Computed values

At the r2SCAN meta-GGA level, rhombohedral CaNi₃ in R3̄m shows a density of 6.33 g/cm³, an energy above competing phases of -6 meV/atom, a cohesive energy of 4.13 eV/atom and a states at Fermi level of 0.69 per eV per atom.
At the r2SCAN meta-GGA level, monoclinic CsNaThF₆ in Cc shows a computed least direct gap of 7.13 eV.
At the r2SCAN+rVV10 level, tetragonal BaLa₂Te₄ in I4̄2d (treated as non-magnetic) shows a density of 6.40 g/cm³ and a cohesive energy of 4.92 eV/atom.
At the r2SCAN meta-GGA level, cubic Cs₂GdYCl₆ in Fm3̄m shows a net magnetic moment of 0.00 μB/atom.
According to r2SCAN+U, orthorhombic Cs₂FeSnF₆ in Immm has a computed least direct gap of 3.26 eV.
At the DFT (PBE) level, tetragonal Ti₅Os₃Cu₄ in P4/mmm shows a volume of 14.1 Å³/atom.
At the DFT (PBE) level, schreibersite (triiron phosphide) shows a largest atomic moment of 2.21 μB, a magnetisation of 1.47 T, a size of the spin polarisation at Fermi level of 32 % and a lead of parallel spins over the best other order of 49 meV per magnetic atom. As measured, Fe3P (I-4) has an ordered moment of 1.25 μB (Fe3P type, for Fe, Fe(III) site, neutron diffraction) and a saturation magnetisation of 1.19 T (tetragonal, 293 K).
According to r2SCAN meta-GGA, cubic MgNi₅ in F4̄3m has a density of 7.39 g/cm³, an energy above competing phases of 121 meV/atom, a cohesive energy of 4.12 eV/atom and a states at Fermi level of 1.14 per eV per atom.